Calculated properties

TlVMo3S8 (R-3m, No. 166)
functional: r²SCAN+rVV10
ρ_calc: 4.67 g/cc
decomposition energy (negative if stable): 17 meV/atom
cohesive energy (E_coh): 4.80 eV/atom

Pb2HgWO6 (R3)
functional: DFT (r2SCAN)
ρ_calc: 9.93 g/cc
decomposition energy (negative if stable): 54 meV/atom
cohesive energy (E_coh): 4.64 eV/atom